Computed values

compound  symmetry  system  theory  result
In₂TeS  -  fluorine dopant on a sulfur site in a sheet, 1 in 9  r2SCAN meta-GGA  lattice constant a 4.130 Å; thickness d from the bottommost to the topmost atom 5.373 Å; doped-site bond distance d_avg, averaged over the 3 nearest neighbours 2.399 Å; per-atom area change ΔA/A_0 0.219 %
K₂NaIrCl₆  #87  iodine dopant on a chlorine site (2-fold site), 1 in 18  r2SCAN meta-GGA  lattice constant a 6.983 Å; lattice parameter c 10.55 Å; ⟨d_NN⟩ at the dopant site 2.622 Å; change in average atomic volume 2.682 %
In₂Ga₂Se₃Te  #1  mercury dopant on a gallium site (next to 1 Ga and 3 Se), 1 in 8  r²SCAN+D3(BJ)  lattice constant a 4.013 Å; unit cell dimension b 6.937 Å; lattice parameter c 8.553 Å; doped-site bond distance d_avg, averaged over the 4 nearest neighbours 2.720 Å; change in average atomic volume 0.050 %
Pb₃Sn₂S₂Se₃  #160  tellurium dopant on a sulfur site (next to 6 Pb), 1 in 8  r2SCAN meta-GGA  lattice constant a 4.278 Å; lattice parameter c 53.27 Å; doped-site bond distance d_avg, averaged over the 6 nearest neighbours 3.165 Å; change in average atomic volume 2.144 %
Sr₂Pd₂Ga  #71  -  r2SCAN meta-GGA  lattice constant a 4.348 Å; unit cell dimension b 5.853 Å; lattice parameter c 9.565 Å; density ρ 6.247 g/cm^3; avg. NN distance r_NN 2.845 Å; shortest nearest-neighbor distance 2.589 Å
La2Y2Sn2O  I4/mmm  -  r2SCAN meta-GGA  lattice constant a 4.688 Å; lattice parameter c 17.18 Å; density ρ 6.236 g/cm^3; avg. NN distance r_NN 2.785 Å; mean interatomic distance between tin and its 9 nearest neighbouring atoms 3.328 Å
Hf₃Rh₂Al₃  #189  germanium dopant on an aluminum site, 1 in 9  r2SCAN meta-GGA  lattice constant a 7.114 Å; lattice parameter c 3.272 Å; doped-site bond distance d_avg, averaged over the 12 nearest neighbours 3.014 Å; change in average atomic volume -0.317 %
YPSe  #11  -  DFT (PBEsol)  lattice constant a 3.820 Å; unit cell dimension b 3.730 Å; lattice parameter c 8.569 Å; density ρ 5.411 g/cm^3; avg. NN distance r_NN 2.668 Å; mean interatomic distance between selenium and its 5 nearest neighbouring atoms 2.870 Å
Hf₃GaN₂  #194  carbon dopant on a nitrogen site, 1 in 16  r2SCAN meta-GGA  lattice constant a 3.191 Å; lattice parameter c 19.23 Å; doped-site bond distance d_avg, averaged over the 6 nearest neighbours 2.251 Å; change in average atomic volume 0.346 %
Al₂B₄N₅As  #8  gallium dopant on an aluminum site (site 1 of 2), 1 in 8  r2SCAN meta-GGA  lattice constant a 15.03 Å; unit cell dimension b 2.883 Å; lattice parameter c 5.021 Å; doped-site bond distance d_avg, averaged over the 4 nearest neighbours 1.888 Å; change in average atomic volume 0.381 %
NaLi2Sb  Fm-3m  -  r2SCAN meta-GGA  lattice constant a 6.807 Å
Cs₂NbSBr₅  #107  phosphorus dopant on a sulfur site, 1 in 4  r2SCAN meta-GGA  lattice constant a 7.584 Å; lattice parameter c 11.05 Å; ⟨d_NN⟩ at the dopant site 2.282 Å; change in average atomic volume 0.350 %